Computed values

Calculations on orthorhombic gold(I) sulfide (Au2S) in Cmcm, #63 with r²SCAN yield an occupation n_5d per Au atom of 9.6, a barycentre of the filled part of the Au 5d band referenced to the valence band edge Ev of -3.72 eV, an occupation n_3p per S atom of 4.6 and a barycentre of the filled part of the S 3p band referenced to the valence band edge Ev of -4.79 eV.
With r²SCAN, we obtain for trigonal Ti-Ni-Ga compound TiNi3Ga2 in P-3m1, #164 an occupation n_3d per Ti atom of 2.9, a centroid of the occupied Ti 3d PDOS (EF = 0) of -2.65 eV, an occupation n_3d per Ni atom of 8.9, a centroid of the occupied Ni 3d PDOS (EF = 0) of -2.34 eV, an occupation n_4s per Ga atom of 1.2 and a centroid of the occupied Ga 4s PDOS (EF = 0) of -7.74 eV.
With r2SCAN+U, we obtain for monoclinic CaFeZrNbO7 in C2/c, #15 an occupation n_3d per Fe atom of 5.6, a barycentre of the filled part of the Fe 3d band referenced to the valence band edge Ev of -5.74 eV, an occupation n_4d per Zr atom of 1.7, a barycentre of the filled part of the Zr 4d band referenced to the valence band edge Ev of -3.47 eV, an occupation n_4d per Nb atom of 2.5 and a barycentre of the filled part of the Nb 4d band referenced to the valence band edge Ev of -4.31 eV.
With r2SCAN+rVV10, we obtain for monoclinic C8H8N4O2S in Cc, #9 an occupation n_2p per N atom of 3.3, a barycentre of the filled part of the N 2p band referenced to the valence band edge Ev of -4.54 eV, an occupation n_3p per S atom of 1.7 and a barycentre of the filled part of the S 3p band referenced to the valence band edge Ev of -6.70 eV.
Calculations on BaAu3Sn in P4/nmm with r²SCAN yield an occupation n_5p per Sn atom of 3.3 and a centroid of the occupied Sn 5p PDOS (EF = 0) of -3.31 eV.
Calculations on orthorhombic Fe-Pd-Pt compound FePd5Pt2 in Pbam, #55 with r²SCAN yield an occupation n_3d per Fe atom of 6.3, a centroid of the occupied Fe 3d PDOS (EF = 0) of -4.04 eV, an occupation n_4d per Pd atom of 9.3, a centroid of the occupied Pd 4d PDOS (EF = 0) of -2.84 eV, an occupation n_5d per Pt atom of 9.0 and a centroid of the occupied Pt 5d PDOS (EF = 0) of -3.09 eV.
With r²SCAN, we obtain for cubic Y-Sc-Au-Zn compound YScAuZn in F-43m, #216 an occupation n_3d per Zn atom of 9.9 and a centroid of the occupied Zn 3d PDOS (EF = 0) of -7.39 eV.
With r2SCAN+U, we obtain for BaFe4Sb2O12 in I4/m an occupation n_5p per Ba atom of 5.9, a barycentre of the filled part of the Ba 5p band referenced to the valence band edge Ev of -11.19 eV, an occupation n_3d per Fe atom of 5.6, a barycentre of the filled part of the Fe 3d band referenced to the valence band edge Ev of -5.57 eV, an occupation n_5s per Sb atom of 0.7 and a barycentre of the filled part of the Sb 5s band referenced to the valence band edge Ev of -8.04 eV.
With r²SCAN, we obtain for orthorhombic BaLaCuSi3 (barium lanthanum copper silicide) in Fmmm, #69 an occupation n_3d per Cu atom of 9.7, a centroid of the occupied Cu 3d PDOS (EF = 0) of -3.43 eV, an occupation n_3p per Si atom of 3.2 and a centroid of the occupied Si 3p PDOS (EF = 0) of -2.99 eV.
With r²SCAN, we obtain for Sm3Co2Ge3 in Cmcm an occupation n_5d per Sm atom of 2.2, a centroid of the occupied Sm 5d PDOS (EF = 0) of -2.19 eV, an occupation n_3d per Co atom of 7.8, a centroid of the occupied Co 3d PDOS (EF = 0) of -1.92 eV, an occupation n_4s per Ge atom of 1.4 and a centroid of the occupied Ge 4s PDOS (EF = 0) of -8.64 eV.
With r2SCAN+U, we obtain for Tb2Cu(SO4)2(OH)4 in P21/c an occupation n_5d per Tb atom of 1.1, a barycentre of the filled part of the Tb 5d band referenced to the valence band edge Ev of -4.23 eV, an occupation n_3d per Cu atom of 9.2, a barycentre of the filled part of the Cu 3d band referenced to the valence band edge Ev of -3.06 eV, an occupation n_1s per H atom of 0.3 and a barycentre of the filled part of the H 1s band referenced to the valence band edge Ev of -5.91 eV.
Calculations on CsYGeCl6 in P312 with r2SCAN+rVV10 yield an occupation n_5p per Cs atom of 6.0, a barycentre of the filled part of the Cs 5p band referenced to the valence band edge Ev of -6.75 eV, an occupation n_4d per Y atom of 1.6, an occupation n_4s per Ge atom of 2.0, a barycentre of the filled part of the Ge 4s band referenced to the valence band edge Ev of -5.26 eV and an occupation n_4p per Ge atom of 1.4.
Calculations on cubic Ca6In2NSe in Fm-3m, #225 with r2SCAN+rVV10 yield an occupation n_4p per Se atom of 5.4 and a barycentre of the filled part of the Se 4p band referenced to the valence band edge Ev of -3.77 eV.
With r²SCAN, we obtain for orthorhombic V-Mn-Co-Ir compound VMnCoIr in Pmmm, #47 an occupation n_3d per V atom of 3.9, a centroid of the occupied V 3d PDOS (EF = 0) of -2.51 eV, an occupation n_3d per Mn atom of 5.6, a centroid of the occupied Mn 3d PDOS (EF = 0) of -2.86 eV, an occupation n_3d per Co atom of 7.8 and a centroid of the occupied Co 3d PDOS (EF = 0) of -2.41 eV.
Calculations on tetragonal Fe-Ni-Al compound Fe3Ni12Al in P4/mmm, #123 with r²SCAN yield an occupation n_3d per Fe atom of 6.6, a centroid of the occupied Fe 3d PDOS (EF = 0) of -3.79 eV, an occupation n_3d per Ni atom of 8.8, a centroid of the occupied Ni 3d PDOS (EF = 0) of -2.41 eV, an occupation n_3p per Al atom of 2.5 and a centroid of the occupied Al 3p PDOS (EF = 0) of -4.40 eV.
With r²SCAN, we obtain for Sc8OSe4S3 in R-3m an occupation n_3p per S atom of 4.7 and a centroid of the occupied S 3p PDOS (EF = 0) of -6.00 eV.
Calculations on KTl2YCl6 in P21/c with r2SCAN+rVV10 yield an occupation n_3p per K atom of 6.0, a barycentre of the filled part of the K 3p band referenced to the valence band edge Ev of -11.55 eV, an occupation n_6s per Tl atom of 2.0, a barycentre of the filled part of the Tl 6s band referenced to the valence band edge Ev of -2.67 eV, an occupation n_6p per Tl atom of 0.7 and an occupation n_4d per Y atom of 1.6.
Calculations on monoclinic selenium (Se) in Cc, #9 with r2SCAN+rVV10 yield an occupation n_4p per Se atom of 4.1 and a barycentre of the filled part of the Se 4p band referenced to the valence band edge Ev of -2.99 eV.
Calculations on monoclinic Rb5KH6 (rubidium potassium hydride) in C2/m, #12 with r2SCAN+rVV10 yield an occupation n_4p per Rb atom of 6.0, a barycentre of the filled part of the Rb 4p band referenced to the valence band edge Ev of -10.46 eV, an occupation n_3p per K atom of 6.0, a barycentre of the filled part of the K 3p band referenced to the valence band edge Ev of -13.15 eV, an occupation n_1s per H atom of 1.6 and a barycentre of the filled part of the H 1s band referenced to the valence band edge Ev of -0.47 eV.
Calculations on C14H10Cl3NO4 in C2 with r2SCAN+rVV10 yield an occupation n_2p per C atom of 2.6, a barycentre of the filled part of the C 2p band referenced to the valence band edge Ev of -5.01 eV, an occupation n_1s per H atom of 0.6, a barycentre of the filled part of the H 1s band referenced to the valence band edge Ev of -6.47 eV, an occupation n_2p per O atom of 4.7 and a barycentre of the filled part of the O 2p band referenced to the valence band edge Ev of -3.55 eV.
With r²SCAN, we obtain for HfB2O5 in P21/c an occupation n_5d per Hf atom of 1.6, a barycentre of the filled part of the Hf 5d band referenced to the valence band edge Ev of -3.59 eV, an occupation n_2p per B atom of 1.0, a barycentre of the filled part of the B 2p band referenced to the valence band edge Ev of -5.54 eV, an occupation n_2p per O atom of 4.9 and a barycentre of the filled part of the O 2p band referenced to the valence band edge Ev of -3.21 eV.
With r²SCAN, we obtain for TaMnSi in P-62m an occupation n_5d per Ta atom of 4.2, a centroid of the occupied Ta 5d PDOS (EF = 0) of -2.70 eV, an occupation n_3d per Mn atom of 5.8, a centroid of the occupied Mn 3d PDOS (EF = 0) of -2.31 eV, an occupation n_3p per Si atom of 3.1 and a centroid of the occupied Si 3p PDOS (EF = 0) of -3.98 eV.
With r²SCAN, we obtain for orthorhombic Li2LaTcN4 (lithium lanthanum technetium nitride) in Pmn2_1, #31 an occupation n_5d per La atom of 1.4, a barycentre of the filled part of the La 5d band referenced to the valence band edge Ev of -2.56 eV, an occupation n_4f per La atom of 0.2, a barycentre of the filled part of the La 4f band referenced to the valence band edge Ev of -1.40 eV, an occupation n_4d per Tc atom of 4.5 and a barycentre of the filled part of the Tc 4d band referenced to the valence band edge Ev of -4.28 eV.
Calculations on Mg2Ag5Sn2 in Amm2 with r²SCAN yield an occupation n_4d per Ag atom of 9.8, a centroid of the occupied Ag 4d PDOS (EF = 0) of -5.37 eV, an occupation n_5s per Sn atom of 1.7, a centroid of the occupied Sn 5s PDOS (EF = 0) of -7.48 eV, an occupation n_5p per Sn atom of 3.5 and a centroid of the occupied Sn 5p PDOS (EF = 0) of -3.10 eV.
Calculations on orthorhombic In2GeS4 in Pnma, #62 with r²SCAN yield an occupation n_3p per S atom of 4.6 and a barycentre of the filled part of the S 3p band referenced to the valence band edge Ev of -3.04 eV.
With r²SCAN, we obtain for orthorhombic Ta-Nb-Sn compound Ta14NbSn in Cmmm, #65 an occupation n_5p per Sn atom of 3.0 and a centroid of the occupied Sn 5p PDOS (EF = 0) of -3.60 eV.
With r²SCAN, we obtain for monoclinic Ba2PrNbO6 (barium praseodymium niobium oxide) in P2_1/c, #14 an occupation n_5p per Ba atom of 5.9, a barycentre of the filled part of the Ba 5p band referenced to the valence band edge Ev of -10.67 eV, an occupation n_5d per Pr atom of 1.4, a barycentre of the filled part of the Pr 5d band referenced to the valence band edge Ev of -2.15 eV, an occupation n_4d per Nb atom of 2.5 and a barycentre of the filled part of the Nb 4d band referenced to the valence band edge Ev of -2.99 eV.
Calculations on orthorhombic La-Au-Ga compound LaAu7Ga5 in Imm2, #44 with r²SCAN yield an occupation n_4s per Ga atom of 1.2, a centroid of the occupied Ga 4s PDOS (EF = 0) of -7.08 eV, an occupation n_4p per Ga atom of 2.3 and a centroid of the occupied Ga 4p PDOS (EF = 0) of -4.47 eV.
With r²SCAN, we obtain for tetragonal Sr2Pd4Sn3Sb (strontium palladium tin antimonide) in P-4m2, #115 an occupation n_4d per Pd atom of 9.4, a centroid of the occupied Pd 4d PDOS (EF = 0) of -3.29 eV, an occupation n_5s per Sn atom of 1.5, a centroid of the occupied Sn 5s PDOS (EF = 0) of -7.50 eV, an occupation n_5p per Sn atom of 2.9 and a centroid of the occupied Sn 5p PDOS (EF = 0) of -2.77 eV.
Calculations on rhombohedral PbZnF6 (lead zinc fluoride) in R-3, #148 with r²SCAN yield an occupation n_6s per Pb atom of 0.8, a barycentre of the filled part of the Pb 6s band referenced to the valence band edge Ev of -6.80 eV, an occupation n_6p per Pb atom of 0.6, a barycentre of the filled part of the Pb 6p band referenced to the valence band edge Ev of -3.40 eV, an occupation n_3d per Zn atom of 9.9 and a barycentre of the filled part of the Zn 3d band referenced to the valence band edge Ev of -2.47 eV.
With r²SCAN, we obtain for hexagonal ScAgGe (scandium silver germanide) in P-6m2, #187 an occupation n_4p per Ge atom of 3.3 and a centroid of the occupied Ge 4p PDOS (EF = 0) of -3.45 eV.
With r²SCAN, we obtain for Ta2Mo4Ga3C3 in C2/c an occupation n_4p per Ga atom of 2.2, a centroid of the occupied Ga 4p PDOS (EF = 0) of -3.60 eV, an occupation n_2p per C atom of 3.1 and a centroid of the occupied C 2p PDOS (EF = 0) of -5.59 eV.